We ran rev-vdW-DF2 on Ta3Hf2(100) (C2/m) (13.8-Å-thick slab) and found that its γ_surf is 2.14 J m-2.